Simulation summary

When HgZnNiF6 [P-31c, #163] is calculated with r2SCAN+U, the formation energy is -2.16 eV per atom.
We ran r2SCAN+rVV10 shifted to the HSE06 gap on RbKZn2Sb2 [P-3m1, #164] and found that its theoretical onset above band gap is 0.02 eV, its onset of direct absorption at 10 per μm is 1.60 eV, its direct absorption at 589 nm is 11 per μm and its efficiency of an ideal solar cell 0.5 μm thick by direct absorption is 32.7 %.
When Cd2MnBr6 [P-31m, #162] is calculated with r2SCAN+U+rVV10 shifted to the HSE06 gap, the refractive index at 589 nm (across c) is 2.05 and the refractive index at 589 nm (along c) is 2.01.
We ran r2SCAN on L21 Ru2HfSn and found that its interband ε2 (3 eV) is 20 and its interband ε2 (5 eV) is 21.